Computed values

r2SCAN run on InAl3P4 (space group P-43m), Sr on In's site, an ordered alloy finished: net atomic charge of Sr from Bader analysis, defect charge state +2 = 1.48 e, net atomic charge of Sr from Bader analysis, defect charge state -1 = 1.41 e